According to r²SCAN, La₂CuZn₃ [Pmm2, No. 25] has a free-carrier plasma frequency of 3.76 eV, a r.m.s. Fermi speed of 3.96 ×10⁵ m/s, a ρ_0 × λ of 15.2 ×10⁻¹⁶ Ω m², a minimum plasma frequency of 3.51 eV, a max. plasma freq. of 3.95 eV and a resistivity–mean free path product along the best axis of 13.7 ×10⁻¹⁶ Ω m².
At the r²SCAN level, La4CoCu2 [C2/m] shows a free-carrier plasma frequency of 2.90 eV, a r.m.s. Fermi speed of 3.16 ×10⁵ m/s, a ρ_0 × λ of 20.0 ×10⁻¹⁶ Ω m², a minimum plasma frequency of 2.68 eV, a max. plasma freq. of 3.15 eV and a resistivity–mean free path product along the best axis of 17.5 ×10⁻¹⁶ Ω m².
According to r²SCAN, MgCrIn₅ [P4/mmm, No. 123] has a free-carrier plasma frequency of 5.34 eV, a r.m.s. Fermi speed of 8.03 ×10⁵ m/s, a ρ_0 × λ of 14.9 ×10⁻¹⁶ Ω m², a minimum plasma frequency of 5.19 eV, a max. plasma freq. of 5.61 eV and a resistivity–mean free path product along the best axis of 13.5 ×10⁻¹⁶ Ω m².
At the r²SCAN level, Sr₂Pd₃CuGa₄ [P-4m2, No. 115] shows a free-carrier plasma frequency of 5.10 eV, a r.m.s. Fermi speed of 6.49 ×10⁵ m/s, a ρ_0 × λ of 12.8 ×10⁻¹⁶ Ω m², a minimum plasma frequency of 4.03 eV, a max. plasma freq. of 5.56 eV and a resistivity–mean free path product along the best axis of 10.5 ×10⁻¹⁶ Ω m².
According to r²SCAN, Sc2Zr3TaN6 [C2/m] has a free-carrier plasma frequency of 5.76 eV, a r.m.s. Fermi speed of 7.49 ×10⁵ m/s, a ρ_0 × λ of 11.7 ×10⁻¹⁶ Ω m², a minimum plasma frequency of 4.93 eV, a max. plasma freq. of 6.56 eV and a resistivity–mean free path product along the best axis of 9.23 ×10⁻¹⁶ Ω m².
According to r²SCAN, Pt₅Cu₂ [C2/c, No. 15] has a free-carrier plasma frequency of 3.33 eV, a r.m.s. Fermi speed of 2.69 ×10⁵ m/s, a ρ_0 × λ of 13.8 ×10⁻¹⁶ Ω m², a minimum plasma frequency of 2.87 eV, a max. plasma freq. of 4.04 eV and a resistivity–mean free path product along the best axis of 10.4 ×10⁻¹⁶ Ω m².
At the r2SCAN+U level, TlNp₂Br₈ [P-1, No. 2] shows a free-carrier plasma frequency of 0.39 eV, a r.m.s. Fermi speed of 0.87 ×10⁵ m/s, a ρ_0 × λ of 300 ×10⁻¹⁶ Ω m², a minimum plasma frequency of 0.16 eV, a max. plasma freq. of 0.62 eV and a resistivity–mean free path product along the best axis of 129 ×10⁻¹⁶ Ω m².
At the r²SCAN level, Ag₅S [Cmmm, No. 65] shows a free-carrier plasma frequency of 4.84 eV, a r.m.s. Fermi speed of 8.82 ×10⁵ m/s, a ρ_0 × λ of 19.4 ×10⁻¹⁶ Ω m², a minimum plasma frequency of 4.29 eV, a max. plasma freq. of 5.57 eV and a resistivity–mean free path product along the best axis of 14.8 ×10⁻¹⁶ Ω m².
According to r²SCAN, Ti₄CNS₂ [P-3m1, No. 164] has a free-carrier plasma frequency of 3.72 eV, a r.m.s. Fermi speed of 3.94 ×10⁵ m/s, a ρ_0 × λ of 14.9 ×10⁻¹⁶ Ω m², a minimum plasma frequency of 3.26 eV, a max. plasma freq. of 3.93 eV and a resistivity–mean free path product along the best axis of 13.3 ×10⁻¹⁶ Ω m².
According to r²SCAN, TiCo₅Ga₂ [I4/mmm, No. 139] has a free-carrier plasma frequency of 4.24 eV, a r.m.s. Fermi speed of 4.79 ×10⁵ m/s, a ρ_0 × λ of 15.6 ×10⁻¹⁶ Ω m², a minimum plasma frequency of 2.77 eV, a max. plasma freq. of 4.81 eV and a resistivity–mean free path product along the best axis of 12.4 ×10⁻¹⁶ Ω m².
At the r²SCAN level, BaCu2Ga [R-3m] shows a free-carrier plasma frequency of 5.19 eV, a r.m.s. Fermi speed of 7.16 ×10⁵ m/s, a ρ_0 × λ of 14.5 ×10⁻¹⁶ Ω m², a minimum plasma frequency of 2.21 eV, a max. plasma freq. of 6.17 eV and a resistivity–mean free path product along the best axis of 10.7 ×10⁻¹⁶ Ω m².
According to r2SCAN+rVV10, La₄GeTe₂Se [P2/m, No. 10] has a free-carrier plasma frequency of 3.19 eV, a r.m.s. Fermi speed of 5.30 ×10⁵ m/s, a ρ_0 × λ of 26.9 ×10⁻¹⁶ Ω m², a minimum plasma frequency of 2.86 eV, a max. plasma freq. of 3.48 eV and a resistivity–mean free path product along the best axis of 23.2 ×10⁻¹⁶ Ω m².
At the r²SCAN level, FeRuIrAl [F-43m] shows a free-carrier plasma frequency of 4.67 eV, a r.m.s. Fermi speed of 5.19 ×10⁵ m/s, a ρ_0 × λ of 12.8 ×10⁻¹⁶ Ω m² and a current spin polarization of 78 %.
According to r²SCAN, Ca3RhAl3Si2 [P-62m] has a free-carrier plasma frequency of 3.68 eV, a r.m.s. Fermi speed of 3.72 ×10⁵ m/s, a ρ_0 × λ of 16.7 ×10⁻¹⁶ Ω m², a minimum plasma frequency of 2.82 eV, a max. plasma freq. of 4.04 eV and a resistivity–mean free path product along the best axis of 14.8 ×10⁻¹⁶ Ω m².
At the r²SCAN level, HfTiPd₂ [P4/mmm, No. 123] shows a free-carrier plasma frequency of 4.51 eV, a r.m.s. Fermi speed of 4.36 ×10⁵ m/s, a ρ_0 × λ of 11.4 ×10⁻¹⁶ Ω m², a minimum plasma frequency of 3.92 eV, a max. plasma freq. of 5.50 eV and a resistivity–mean free path product along the best axis of 8.07 ×10⁻¹⁶ Ω m².
At the r²SCAN level, CsCl-type TmAu [Pm-3m] shows a free-carrier plasma frequency of 6.00 eV, a r.m.s. Fermi speed of 8.08 ×10⁵ m/s and a ρ_0 × λ of 11.6 ×10⁻¹⁶ Ω m².
According to r²SCAN, Y₃Ni₂PdIn₃ [P-62m, No. 189] has a free-carrier plasma frequency of 3.82 eV, a r.m.s. Fermi speed of 3.62 ×10⁵ m/s, a ρ_0 × λ of 14.9 ×10⁻¹⁶ Ω m², a minimum plasma frequency of 3.06 eV, a max. plasma freq. of 5.00 eV and a resistivity–mean free path product along the best axis of 8.91 ×10⁻¹⁶ Ω m².
According to r²SCAN, Mg₂BiS [R-3m, No. 166] has a free-carrier plasma frequency of 5.06 eV, a r.m.s. Fermi speed of 9.93 ×10⁵ m/s, a ρ_0 × λ of 20.3 ×10⁻¹⁶ Ω m², a minimum plasma frequency of 0.49 eV, a max. plasma freq. of 6.18 eV and a resistivity–mean free path product along the best axis of 13.6 ×10⁻¹⁶ Ω m².
At the r²SCAN level, Ti₂MnNi₂Al₅ [P4/mbm, No. 127] shows a free-carrier plasma frequency of 2.03 eV, a r.m.s. Fermi speed of 2.20 ×10⁵ m/s, a ρ_0 × λ of 28.8 ×10⁻¹⁶ Ω m², a minimum plasma frequency of 1.96 eV, a max. plasma freq. of 2.16 eV and a resistivity–mean free path product along the best axis of 23.1 ×10⁻¹⁶ Ω m².
At the r²SCAN level, Ta₄AlC₂ [Cmcm, No. 63] shows a free-carrier plasma frequency of 3.37 eV, a r.m.s. Fermi speed of 4.21 ×10⁵ m/s, a ρ_0 × λ of 20.2 ×10⁻¹⁶ Ω m², a minimum plasma frequency of 2.52 eV, a max. plasma freq. of 4.34 eV and a resistivity–mean free path product along the best axis of 12.2 ×10⁻¹⁶ Ω m².
According to r²SCAN, Li₃MgHg₂ [P-3m1, No. 164] has a free-carrier plasma frequency of 6.28 eV, a r.m.s. Fermi speed of 9.59 ×10⁵ m/s, a ρ_0 × λ of 12.4 ×10⁻¹⁶ Ω m², a minimum plasma frequency of 5.17 eV, a max. plasma freq. of 6.77 eV and a resistivity–mean free path product along the best axis of 11.0 ×10⁻¹⁶ Ω m².
At the r²SCAN level, ScCu₂Zn [Fm-3m, No. 225] shows a free-carrier plasma frequency of 5.72 eV, a r.m.s. Fermi speed of 5.62 ×10⁵ m/s and a ρ_0 × λ of 9.05 ×10⁻¹⁶ Ω m².
At the r²SCAN level, ScRhAu2 [I4/mmm] shows a free-carrier plasma frequency of 3.54 eV, a r.m.s. Fermi speed of 5.29 ×10⁵ m/s, a ρ_0 × λ of 22.6 ×10⁻¹⁶ Ω m², a minimum plasma frequency of 2.94 eV, a max. plasma freq. of 4.50 eV and a resistivity–mean free path product along the best axis of 14.9 ×10⁻¹⁶ Ω m².
According to r²SCAN, YRh₂Al₂ [P4/nmm, No. 129] has a free-carrier plasma frequency of 4.23 eV, a r.m.s. Fermi speed of 4.97 ×10⁵ m/s, a ρ_0 × λ of 14.5 ×10⁻¹⁶ Ω m², a minimum plasma frequency of 3.59 eV, a max. plasma freq. of 4.51 eV and a resistivity–mean free path product along the best axis of 12.3 ×10⁻¹⁶ Ω m².
At the r²SCAN level, TiZn [P4/mmm, No. 123] shows a free-carrier plasma frequency of 4.75 eV, a r.m.s. Fermi speed of 5.15 ×10⁵ m/s, a ρ_0 × λ of 11.5 ×10⁻¹⁶ Ω m², a minimum plasma frequency of 3.81 eV, a max. plasma freq. of 5.16 eV and a resistivity–mean free path product along the best axis of 9.76 ×10⁻¹⁶ Ω m².
According to r²SCAN, Mn₃ZnC [Pm-3m, No. 221] has a free-carrier plasma frequency of 3.88 eV, a r.m.s. Fermi speed of 4.39 ×10⁵ m/s, a ρ_0 × λ of 15.3 ×10⁻¹⁶ Ω m² and a current spin polarization of 38 %.
At the r²SCAN level, Y₄RhPd₂ [R-3m, No. 166] shows a free-carrier plasma frequency of 3.82 eV, a r.m.s. Fermi speed of 5.02 ×10⁵ m/s, a ρ_0 × λ of 17.6 ×10⁻¹⁶ Ω m², a minimum plasma frequency of 3.58 eV, a max. plasma freq. of 3.94 eV and a resistivity–mean free path product along the best axis of 16.8 ×10⁻¹⁶ Ω m².
According to r²SCAN, HfNiZn₂ [Cmcm, No. 63] has a free-carrier plasma frequency of 4.38 eV, a r.m.s. Fermi speed of 4.64 ×10⁵ m/s, a ρ_0 × λ of 12.6 ×10⁻¹⁶ Ω m², a minimum plasma frequency of 4.15 eV, a max. plasma freq. of 4.59 eV and a resistivity–mean free path product along the best axis of 11.9 ×10⁻¹⁶ Ω m².
According to r²SCAN, Ti₆GeBi₂ [P-62m, No. 189] has a free-carrier plasma frequency of 1.47 eV, a r.m.s. Fermi speed of 1.68 ×10⁵ m/s, a ρ_0 × λ of 42.7 ×10⁻¹⁶ Ω m², a minimum plasma frequency of 1.44 eV, a max. plasma freq. of 1.52 eV and a resistivity–mean free path product along the best axis of 36.2 ×10⁻¹⁶ Ω m².
At the r²SCAN level, La₄CAs [C2/c, No. 15] shows a free-carrier plasma frequency of 1.81 eV, a r.m.s. Fermi speed of 2.20 ×10⁵ m/s, a ρ_0 × λ of 35.3 ×10⁻¹⁶ Ω m², a minimum plasma frequency of 1.43 eV, a max. plasma freq. of 2.06 eV and a resistivity–mean free path product along the best axis of 28.2 ×10⁻¹⁶ Ω m².
At the r²SCAN level, Y₂PtGa [P2₁/m, No. 11] shows a free-carrier plasma frequency of 3.06 eV, a r.m.s. Fermi speed of 3.44 ×10⁵ m/s, a ρ_0 × λ of 19.4 ×10⁻¹⁶ Ω m², a minimum plasma frequency of 2.55 eV, a max. plasma freq. of 3.31 eV and a resistivity–mean free path product along the best axis of 17.0 ×10⁻¹⁶ Ω m².
According to r²SCAN, Ni2Pt3Cu [P4/mmm] has a free-carrier plasma frequency of 6.42 eV, a r.m.s. Fermi speed of 5.11 ×10⁵ m/s, a ρ_0 × λ of 7.61 ×10⁻¹⁶ Ω m², a minimum plasma frequency of 5.80 eV, a max. plasma freq. of 6.71 eV and a resistivity–mean free path product along the best axis of 6.86 ×10⁻¹⁶ Ω m².